Calculated properties

formula, symmetry, case, functional, remark, result
the reaction SiHCl* → SiCl* + H* on Si-terminated tetragonal MoSi2(112), -, -, harmonic transition-state theory on RPBE//rev-vdW-DF2, "the surface itself rearranges; the barrier may be too low, as DFT didn't follow the whole path", "log10 of the backward rate constant in s⁻¹ (300 °C, per site at unit coverages) 5.9"
"amorphous mixed oxide of indium, gallium and zinc in the atomic proportions 1:3:6", -, "H atom (neighbours Ga at 1.53 Å (which has 3 O); nearest O at 2.72 and 2.78 Å; H at 2.01 Å) at an O vacancy holding two H (charge 0; as two H on metals; the missing O was bonded to 1 In, 1 Ga and 1 Zn; nearest metals Ga at 2.2 Å, Zn at 2.2 Å, In at 2.3 Å, Zn at 3.3 Å and Zn at 3.5 Å)", LAK on r2SCAN geometries, "such values missed their lab check, which had only other elements; a learned potential made the glass", quadrupole coupling C_Q of ²H 0.087 MHz; field-gradient asymmetry η 0.01
gas-phase dissociation Si(OH)(OEt) → Si(OH) + OEt, -, -, ωB97M-V//ωB97X-D3(BJ), not checked against measurements; a structure keeps a stray imaginary mode, bond dissociation energy at 0 K 4.81 eV
V_O defect in amorphous InGaZnO4 generated with a cooling rate of 3 K/ps, -, mean value over samples, HSE06 (relaxed in HSE06) + transition-state theory with r2SCAN prefactors, a learned potential made the glass; not checked against measurements, "activation energy of the defect's diffusivity (charge +2, 100 to 400 °C) 1.58 eV"
zinc-blende InAs, F-43m, "Sb on As's site, with the pure elements as reservoirs", rev-vdW-DF2 with HSE06 band edges, not checked against measurements, formation energy with Fermi level in mid gap 0.56 eV; most stable charge with Fermi level in mid gap 0.00 e
gas-phase dissociative electron attachment e⁻ + Sn(OH)(OiPr) → Sn(OH) + OiPr⁻, -, -, CCSD(T)//ωB97X-D3(BJ), not checked against measurements, thermochemical threshold energy at 0 K 1.89 eV
bare Pd(111) surface, -, "etch step HBr(g) → Br (on 3 Pd) + H (on 3 Pd) (HBr breaking its H-Br bond), in-plane supercell area: 1.05 nm2", r2SCAN+rVV10, not checked against measurements; no saddle was found; r2SCAN+rVV10's magnetism here may be an artefact, activation barrier (from the start of the path) 0.00 eV
amorphous In-Ga-Zn oxide (In:Ga:Zn = 1:4:1), -, "In atom (neighbours O at 2.09, 2.12, 2.19, 2.21 and 2.21 Å; nearest metal Ga at 3.03 Å; 4.35 Å from the defect) at an O vacancy (charge +1; the missing O was bonded to 2 Ga and 1 Zn; nearest metals Ga at 1.8 Å, Ga at 1.9 Å, Zn at 2.2 Å, Zn at 3.6 Å and Zn at 3.7 Å)", HSE06 on r2SCAN geometries, a learned potential made the glass; this form is never the stable one in HSE06, net s spin on the atom (in its PAW sphere) 0.003 electrons; net p spin on the atom (in its PAW sphere) 0.001 electrons; net d spin on the atom (in its PAW sphere) 0.000 electrons
process LaO(OH)(g) + e⁻ → La(OH)(g) + O⁺(g) + 2e⁻, -, -, ωB97M-V//ωB97X-D3(BJ), not checked against measurements, thermochemical threshold energy at 0 K 20.90 eV
amorphous ternary oxide containing indium and gallium in a mole ratio of 3 to 1, -, "O atom (bonded to 4 In at 2.03 to 2.19 Å), quenched sample no. 2, free of defects", LAK on r2SCAN geometries, such values missed their lab check; a learned potential made the glass, quadrupole coupling C_Q of ¹⁷O 1.81 MHz
monoclinic zirconium oxide, -, "pair made of a C-for-O substitution and a vacant O site, charge +1, spin 1/2, on the O site with 4 Zr at a mean 2.21 Å and the O site with 3 Zr at a mean 2.09 Å, about C1 symmetry, nucleus: Zr with 5 O at 2.05 to 2.18 Å and 1 C at 2.18 Å, 2.18 Å from the atom with the most spin", HSE06 hybrid DFT, this charge is never the stable one; the isotropic part is numerically unsure by about 3 MHz; the isotropic part lacks core polarization, isotropic ⁹¹Zr hyperfine coupling a -15.9 MHz
bare Ru(0001), -, "Sn atom (in C6H18N3Sn; bonded to 3 N, and to Ru of the surface) of reacted Sn(NMe2)4 (split into C6H18N3Sn (on Ru) and C2H6N (on Ru)), coverage 0.99 per nm²", r2SCAN ΔSCF on r2SCAN+rVV10 geometries, not checked against measurements; other products may be lower, "core-level Sn 3d5/2 binding-energy shift (relative to Sn bonded to 4 N in gaseous Sn(NMe2)4, after adding the adsorbate-free surface's work function) -0.80 eV; initial-state part of the Sn 3d5/2 shift (relative to Sn bonded to 4 N in gaseous Sn(NMe2)4, after adding the adsorbate-free surface's work function) 1.49 eV; final-state (screening) part of the Sn 3d5/2 shift (relative to Sn bonded to 4 N in gaseous Sn(NMe2)4, after adding the adsorbate-free surface's work function) -2.29 eV"
diamond cubic Si, Fd-3m, "Ga on Si's site next to a vacancy of Si, charge 0, spin 1/2, about Cs symmetry, nucleus: Si with 4 Si at 2.35 to 2.37 Å, 5.95 Å from the atom with the most spin, mean of 2 alike", DD-PBE0 on HSE06 geometries, -, net spin on the atom (in its Voronoi cell) 0.024 electrons
AlBr* + H* → Al* + HBr* on the W(110) surface, -, -, harmonic transition-state theory on RPBE//rev-vdW-DF2, "probably too high; no saddle, and the path may rise further", "log10 of the forward rate constant in s⁻¹ (200 °C, per site at unit coverages) -11.8; log10 of the forward rate constant in s⁻¹ (300 °C, per site at unit coverages) -7.2; log10 of the forward rate constant in s⁻¹ (400 °C, per site at unit coverages) -3.9; log10 of the backward rate constant in s⁻¹ (300 °C, per site at unit coverages) 13.1"
(101) surface of α-cristobalite SiO2 with a single-silanol density of 4.9 nm⁻², -, "Si atom (in a molecule with no bond to the surface; bonded to N and 3 C) of intact adsorbed trimethyl(pyrrolidino)silane, coverage 0.61 × 10¹⁴ cm⁻²", HSE06 ΔSCF on r2SCAN+rVV10 geometries, "its lab check passed, but had no case like this", "core-level Si 2p3/2 binding energy (from the vacuum level of the adsorbate-free surface, calibrated to one measured line) 106.06 eV; core-level Si 2p3/2 binding-energy shift (relative to the substrate's own line) -2.63 eV"
cation-deficient wurtzite AlN with 2.08% of cation sites vacant to compensate Si on 6.25% of cation sites, -, "zero stress, one Al44Si3N48 special quasirandom structure (SQS), single-domain", DFT (PBEsol), the same calculation in r2SCAN+rVV10 missed its lab check, "piezoelectric constant d33 6.2 pm/V; piezoelectric constant d31 -2.5 pm/V; piezoelectric constant d15 -3.3 pm/V; piezoelectric constant d33,f of a clamped film (along c) 4.66 pm/V"